First-principles data

[PBEsol+SOC] Pu2Pt [Pnma], (001) surface, 4.6 Å film: density of states within about 0.2 eV of the Fermi energy = 4.912 states/eV per atom, largest local spin magnetic moment μ_spin = 4.974 μB, largest magnitude of the atomic orbital moment μ_L = 2.709 μB
[rev-vdW-DF2] Pd6Ge2As (10-10) [P-62m], 5.9 Å thick film: density of states within about 0.2 eV of the Fermi energy = 0.465 states/eV per atom
[DFT (PBEsol)] ScWN3 [P21/m]: heat of formation = -1.05 eV atom⁻¹
[DFT-LDA] ZnPS3 [R-3], sheet, 2 layers: EA = 4.16 eV
[rev-vdW-DF2] BaSi2 [P6/mmm], Cs_{Ba} defect, 12.5% Cs doping: density of states within about 0.4 eV of the Fermi energy = 0.480 states/eV per atom
[r2SCAN meta-GGA] Ca3Mg4Y2, (0001)-oriented slab, film thickness ~10 Å, plane indexed on the ordered lattice, Na replacing the outermost Ca atoms: work function = 2.71 eV
[DFT (PBEsol)] alpha-Cu3V2O8 [P-1], Fe substituting for V, 1 in 4 (remark: doubtful: the cell isn't fully relaxed): ΔE_sub = 4.41 eV
[r2SCAN meta-GGA] Cs2KRhCl6 [Fm-3m], neutral V_{Cs} defect, periodic cell with 40 atoms: average outward displacement of the defect's nearest neighbors = 0.160 Å, largest host-atom relaxation distance = 0.232 Å
[rVV10] NbMoSe3Te [Pmn21]: density of states within about 0.4 eV of the Fermi energy = 0.693 states/eV per atom, Voigt–Reuss–Hill shear modulus = 21.95 GPa, VRH Young's modulus = 56.34 GPa, VRH Poisson's ratio = 0.283
[PBEsol+DMFT] MnSn4Te5 (110) [I4], 13.8 Å thick film (remark: not the ground state): highest long-lived on-site d-electron moment in the paramagnetic (PM) phase = 4.812 μB, max. instantaneous d moment = 4.833 μB
[HSE06+D3] Sc2S2BrI [Pmm2], sheet, 2 layers: energy of cleavage = 0.16 J/m²
[HSE06+D3(BJ)] HfZrTiTe6 [P3m1], Y_{Hf} defect, 1 of 4 replaced: density of states within about 0.4 eV of the Fermi energy = 0.203 states/eV per atom
[rev-vdW-DF2] Ag2CuSbSe4 (100) [I-42m], 11.5 Å thick film: density of states within about 0.2 eV of the Fermi energy = 0.491 states/eV per atom
[DFT (PBEsol)] Rb2Mg3GeP4 [C222], neutral He_{i} defect, supercell size: 30 atoms, reference: pure elements: defect formation enthalpy ΔH_f = 0.46 eV
[r2SCAN meta-GGA] KSe [P-62m], neutral K interstitial, 36-atom cell: largest host-atom relaxation distance = 0.360 Å
[r2SCAN meta-GGA] TiTa6Nb2 [P-3m1], Hf_{Nb} defect, 1 of 8 replaced: cell length a = 4.659 Å, unit cell dimension c = 8.624 Å, average distance from the dopant site to its 8 nearest neighbors = 2.921 Å, change in average atomic volume = 0.564 %